First-principles data

Crystal, Case, Theory, Remark, Surface stress along the cell's 7.26 Å edge (positive if tensile) [N/m], Surface stress perpendicular to the cell's 7.26 Å edge (positive if tensile) [N/m], Magnitude of the shear surface stress along the cell's 7.26 Å edge [N/m]
a free-standing (111) film of 5 cation layers cut from monoclinic (P21/c) HfO2, with 1 × (O replaced by 2 Cl) on each face per 49 Å² cell, r2SCAN+rVV10, not checked against measurements, 3.75, 1.76, 1.01